First-principles data

r2SCAN meta-GGA gives cubic LaInF6 [Fm-3m, No. 225] (remark: doubtful) a hole effective mass (harmonic mean over directions) of 1.396 m0. r2SCAN meta-GGA predicts that AlB2-type ZrB2 [P6/mmm] (-1% biaxial strain in the (10-10) plane) has a DOS near EF (about ±0.2 eV) of 0.098 states/eV per atom, an E_strained − E_unstrained of 3.997 meV per atom and an average in-plane stress (tensile positive) of -6.341 GPa. Stillinger-Weber (force field) predicts that CdZnSSe [Pmm2] (+2.4% biaxial strain in the (001) plane, other dimensions held) has an E_strained − E_unstrained of 13.01 meV per atom and an average in-plane stress (tensile positive) of 3.519 GPa. r2SCAN meta-GGA predicts that Sn2Si2CGe3 [Amm2] has a V/N of 21.5 Å^3/atom.